Calculated properties

Compound & Symmetry & Method & Remark & Effective mass of electrons [m_0] \\
\hline
Y2C3N6 & C2/m & DFT (r2SCAN) & - & 0.80 \\
CsBeAs & P4/nmm & WC & - & 0.15 \\
RbGaAsH & P3m1 & optPBE-vdW & - & 0.06 \\
NaLaScNbO6 & R3 & DFT-PBEsol & - & 2.17 \\
ZnY2O4 & Cmcm & vdW-DF-cx & - & 0.37 \\
Cs2LiAlCl6 & Fm-3m & DFT-PBEsol & - & 0.50 \\
Rb2InBr5 & P4/mmm & PBEsol+D3(BJ) & - & 0.38 \\
K4H2O2BrCl & Pm & DFT-PBEsol & - & 0.43 \\
RbScZnBrCl5 & P1 & DFT-PBEsol & doubtful & 1.58 \\
IrAsTe & Pca21 & DFT (r2SCAN) & - & 0.79 \\
YScGa2N4 & P4mm & r2SCAN+D3(BJ)-ATM & doubtful & 0.33 \\
MgZnGe2As4 & I-4 & HSEsol & - & 0.08 \\
In4BNP4 & R3m & HISS & - & 0.13 \\
SrNa2SiS3Se & Cm & rev-vdW-DF2 & doubtful & 0.27 \\
Y2SnSe4 & C2/m & TASK & doubtful & 0.38 \\
Ba3Zn2O5 & Immm & PBEsol+D3(BJ) & doubtful: the gap is so narrow that the bands may be inverted & 0.38 \\
Y3Sc2InN6 & C2/m & DFT-PBEsol & doubtful & 0.30 \\
GaPSiSe & P3m1 & MGGAC & - & 0.45 \\
MgHgS2 & P3m1 & DFT-PBEsol & - & 0.11 \\
Sc3BrCl2I6 & Cm & HSE06+D3(BJ) & - & 2.71 \\
Sb3O4Br & P4/mmm & mTASK & - & 0.30 \\
BeMgSn2P4 & I-42m & TASK & - & 0.18 \\
BaPbSe2 & R-3m & DFT (r2SCAN) & - & 0.26 \\
K2O & Pnma & DFT (r2SCAN) & - & 0.40 \\
Al2SSe2 & Imm2 & PBEsol+D4 & - & 0.36 \\
Cu2ZnBr4 & I-42m & r2SCAN+D3(BJ) & - & 0.27 \\
YTlGeBr6 & P312 & DFT-PBEsol & - & 0.89 \\
SrPdBr6 & R-3 & DFT-PBEsol & - & 1.60 \\
Cd2HgZn3S6 & P3m1 & r2SCAN+SOC & - & 0.16 \\
Cu2ScAlCl8 & C2 & DFT (r2SCAN) & doubtful & 5.63 \\
Be2SnGeP4 & I-4 & DFT-PBEsol & - & 0.33 \\
B4As3P & P-43m & GLLB-SC & - & 0.30 \\